DFT results

According to r2SCAN, the (110) surface of Cr2As (space group P4/nmm) (ending in half a plane of Cr over CrAs) has an on-site magnetic moment μ of the outermost Cr atoms of 3.51 μB.
According to r2SCAN, the (010) surface plane of double perovskite Sr2YIrO6 (space group P2_1/c, no. 14) (outermost layer O, subsurface O and Sr) has an on-site magnetic moment μ of the outermost Ir atoms of 0.73 μB.
At the r2SCAN+U level, the (10-14) surface plane of F6 Ni1 Sn1 (space group R-3, no. 148) (outermost layer a half-occupied layer of F, subsurface a half-occupied layer of F and NiSnF2) shows an on-site magnetic moment μ of the outermost Ni atoms of 1.70 μB.
At the r2SCAN+rVV10 level, the (10-2) surface of LaYb3S6 (space group P21/m) (ending in La over S) shows an on-site magnetic moment μ of the outermost Yb atoms of 0.61 μB.
According to r2SCAN, the (100) surface plane of AuBe5-type HfNi5 (outermost layer a half-occupied layer of Ni, subsurface 2 Ni) has an on-site magnetic moment μ of the outermost Ni atoms of 0.71 μB.
At the r2SCAN level, the (100) surface plane of Co1 Pd3 (space group P4/mmm, no. 123) (outermost layer a half-occupied layer of Pd, subsurface CoPd) shows an on-site magnetic moment μ of the outermost Pd atoms of 0.33 μB and an on-site magnetic moment μ of the outermost Co atoms of 2.27 μB.
According to r2SCAN, the (201) surface of Mo2FeB2 (space group P4/mbm) (ending in B over Mo) has an on-site magnetic moment μ of the outermost Fe atoms of 2.64 μB.
At the r2SCAN+U level, the (10-10) surface of FePtSbO6 (space group P-31c) (ending in half a plane of Fe2O4 over PtSbO4) shows an on-site magnetic moment μ of the outermost Fe atoms of 3.69 μB.
At the r2SCAN level, the (101) surface plane of α-V5As3 (outermost layer V, subsurface As) shows an on-site magnetic moment μ of the outermost V atoms of 1.71 μB.
At the r2SCAN level, the (112) surface plane of Cr1 Rh2 Sn1 (space group I4/mmm, no. 139) (outermost layer Cr1 Rh2 Sn1, subsurface Cr1 Rh2 Sn1) shows an on-site magnetic moment μ of the outermost Cr atoms of 3.39 μB.
At the r2SCAN+U level, the (110) surface plane of Fe2 Mg3 O7 (space group Cmc2_1, no. 36) (outermost layer O, subsurface Mg and O) shows an on-site magnetic moment μ of the outermost Fe atoms of 3.13 μB.
According to r2SCAN+U, the (01-12) surface of CaMn(BO3)2 (space group R-3) (ending in half a plane of O over B, O, half a plane of O and CaMn) has an on-site magnetic moment μ of the outermost Mn atoms of 2.71 μB.
According to r2SCAN, the (01-12) surface plane of Hf1 Sn4 Ti6 (space group R-3m, no. 166) (outermost layer Sn, subsurface 2 Ti) has an on-site magnetic moment μ of the outermost Ti atoms of 0.45 μB.
According to r2SCAN+rVV10, the (20-1) surface of Cu2(OH)3Cl (space group P21/m) (ending in 2 O over H) has an on-site magnetic moment μ of the outermost Cu atoms of 0.66 μB.
At the r2SCAN+rVV10 level, the (001) surface of AuCrTe4 (space group P2/m) (ending in half a plane of Te over half a plane of Au, half a plane of Te and Te) shows an on-site magnetic moment μ of the outermost Cr atoms of 3.25 μB.
According to r2SCAN, the (001) surface plane of orthorhombic calcium ferrate(IV) (outermost layer 2 O, subsurface O) has an on-site magnetic moment μ of the outermost Fe atoms of 2.86 μB.
At the r2SCAN level, the (10-11) surface plane of F6 Rh1 Zn1 (space group R-3, no. 148) (outermost layer a half-occupied layer of Zn, subsurface F) shows an on-site magnetic moment μ of the outermost Rh atoms of 0.53 μB.
At the r2SCAN level, the (10-11) surface plane of Co3 Si1 (space group P6_3/mmc, no. 194) (outermost layer 2 Co, subsurface CoSi) shows an on-site magnetic moment μ of the outermost Co atoms of 1.82 μB.
At the r2SCAN+U level, the (100) surface plane of Fe1 O7 P2 Sr1 (space group P2_1/c, no. 14) (outermost layer SrO, subsurface PO) shows an on-site magnetic moment μ of the outermost Fe atoms of 3.28 μB.
At the r2SCAN+U level, the (0001) surface plane of F6 Mn1 Pt1 (space group R-3, no. 148) (outermost layer a half-occupied layer of Mn, subsurface 3 F) shows an on-site magnetic moment μ of the outermost Mn atoms of 4.15 μB.
At the r2SCAN+U level, the (110) surface plane of chromium(II) chloride (space group Pnnm, no. 58) (outermost layer Cl, subsurface Cl and 2 Cr) shows an on-site magnetic moment μ of the outermost Cr atoms of 3.42 μB.
At the r2SCAN level, the (100) surface plane of Eu1 Pd2 Sb2 (space group P4/nmm, no. 129) (outermost layer Eu1 Pd2 Sb2, subsurface Eu1 Pd2 Sb2) shows an on-site magnetic moment μ of the outermost Eu atoms of 6.89 μB.
At the r2SCAN+U level, the (11-1) surface plane of B2 Fe1 Mn1 O6 (space group P-1, no. 2) (outermost layer 2 O, subsurface MnFeB2O2) shows an on-site magnetic moment μ of the outermost Fe atoms of 3.86 μB and an on-site magnetic moment μ of the outermost Mn atoms of 3.34 μB.
According to r2SCAN, the (131) surface plane of Co1 Ge2 La1 (space group Cmcm, no. 63) (outermost layer Co, subsurface Ge) has an on-site magnetic moment μ of the outermost Co atoms of 1.66 μB.
According to r2SCAN, the (100) surface of Ca3Ru2O7 (space group P2/c) (ending in O over Ca) has an on-site magnetic moment μ of the outermost Ru atoms of 1.13 μB.
At the r2SCAN level, the (20-1) surface plane of Mn3 Sc2 W1 (space group C2/m, no. 12) (outermost layer a half-occupied layer of W, subsurface Sc) shows an on-site magnetic moment μ of the outermost W atoms of 0.27 μB.
According to r2SCAN+U, the (10-17) surface plane of Ba2 La2 Ni1 O12 Te2 (space group R-3, no. 148) (outermost layer O, subsurface O, a half-occupied layer of Ni, BaLa, TeO, O and O) has an on-site magnetic moment μ of the outermost Ni atoms of 1.50 μB.
At the r2SCAN+rVV10 level, the (11-1) surface plane of Se4 V1 (space group C2/c, no. 15) (outermost layer 2 Se, subsurface Se) shows an on-site magnetic moment μ of the outermost V atoms of 1.18 μB.
According to r2SCAN, the (01-1) surface of Cu9O2(PO4)4(OH)2 (space group P-1) (ending in O over Cu) has an on-site magnetic moment μ of the outermost Cu atoms of 0.58 μB.
At the r2SCAN+U level, the (011) surface plane of iron(III) tantalate (space group P2/c, no. 13) (outermost layer O, subsurface Fe) shows an on-site magnetic moment μ of the outermost Fe atoms of 3.77 μB.
According to r2SCAN, the (110) surface plane of chromium tetraphosphide (space group C2/c, no. 15) (outermost layer a half-occupied layer of P, subsurface P) has an on-site magnetic moment μ of the outermost Cr atoms of 2.44 μB.
According to r2SCAN, the (100) surface of Ba4YCo3O12 (space group C2/m) (ending in O over Ba) has an on-site magnetic moment μ of the outermost Co atoms of 2.05 μB.